| Crystal | Functional | Remark | Log10 of the desorption rate constant in s⁻¹ (200 °C) | Log10 of the desorption rate constant in s⁻¹ (300 °C) | Log10 of the desorption rate constant in s⁻¹ (400 °C) |
|---|---|---|---|---|---|
| CH3Br adsorbed on Mo(321) | detailed balance with unit sticking on rev-vdW-DF2 | this method missed its lab check on binding energies | 4.5 | 6.3 | 7.5 |